{"compound": "aqueous cleavage of the Ga-N bond of Ga(NH2)2(NH3)-NHGa(NH2)2(NH3) (a cluster model of GaN) by H2O2 (keeping its O-O bond)", "system": "3 additional explicit H₂O, etchant at 1 mol L⁻¹, path starting with binding of the new group at the metal center", "method": "ωB97M-V/C-PCM//B3LYP-D4", "remark": "this method missed its lab check; includes the metal's uptake of water; the metal may hold too few waters; forms with a further bridge, which can be much lower, were left out", "Gibbs energy of the reactant complex relative to the separated reactants (25 °C) [kJ/mol]": -97.0, "Gibbs energy of the first transition state relative to the separated reactants (Ga-O forms, 25 °C) [kJ/mol]": -64.8, "Gibbs energy of the intermediate relative to the separated reactants (with the bond whole and a new group other than water on the metal, 25 °C) [kJ/mol]": -93.6, "Gibbs energy of the second transition state relative to the separated reactants (Ga-N breaks, 25 °C) [kJ/mol]": -61.1, "Gibbs energy of the product complex relative to the separated reactants (25 °C) [kJ/mol]": -113.8}
{"compound": "the aqueous oxidation of the Si-Ge bond of Si(OH)3-Ge(SiH3)3 (a cluster model of SiGe) by peracetic acid", "system": "3 further explicit waters, etchant at 1 mol/L, multistep oxidation", "method": "ωB97M-V/SMD//B3LYP-D4", "remark": "this method missed its lab check", "Gibbs energy of the reactant complex relative to the separated reactants (25 °C) [kJ/mol]": 13.3, "Gibbs energy of the first transition state relative to the separated reactants (Si-O forms and H transfer, 25 °C) [kJ/mol]": 71.0, "Gibbs energy of the intermediate relative to the separated reactants (adduct, 25 °C) [kJ/mol]": 61.9, "Gibbs energy of the second transition state relative to the separated reactants (Ge-O forms, Si-Ge breaks and O-O breaks, 25 °C) [kJ/mol]": 74.1, "Gibbs energy of the product complex relative to the separated reactants (25 °C) [kJ/mol]": -441.5}
{"compound": "the aqueous cleavage of the Si-As bond of SiF3-AsH2 (a cluster model of arsenic-doped silicon) by water", "system": "3 further explicit waters, in pure water, associative path", "method": "ωB97M-V/SMD//B3LYP-D4", "remark": "this method missed its lab check", "Gibbs energy of the reactant complex relative to the separated reactants (25 °C) [kJ/mol]": 28.6, "Gibbs energy of the first intermediate relative to the separated reactants (adduct, 25 °C) [kJ/mol]": 18.7, "Gibbs energy of the second intermediate relative to the separated reactants (adduct, 25 °C) [kJ/mol]": 20.6, "Gibbs energy of the third transition state relative to the separated reactants (Si-As breaks and 2 H transfers, 25 °C) [kJ/mol]": 55.5, "Gibbs energy of the product complex relative to the separated reactants (25 °C) [kJ/mol]": -54.8}
{"compound": "the aqueous cleavage of the Mo-O bond of MoO2(OH)-OMoO2OH (a cluster model of MoO3) by Cl⁻", "system": "3 further explicit waters, etchant at 1 mol/L, a path on which the metal first binds the new group", "method": "r2SCAN-D4/SMD//B3LYP-D4", "remark": "this method missed its lab check; includes the metal's uptake of water; the metal may hold too few waters; forms with a further bridge, which can be much lower, were left out", "Gibbs energy of the reactant complex relative to the separated reactants (25 °C) [kJ/mol]": -30.9, "Gibbs energy of the first transition state relative to the separated reactants (Mo-Cl forms, 25 °C) [kJ/mol]": -11.2, "Gibbs energy of the intermediate relative to the separated reactants (with the bond whole and a new group other than water on the metal, 25 °C) [kJ/mol]": -29.7, "Gibbs energy of the product complex relative to the separated reactants (25 °C) [kJ/mol]": -10.6}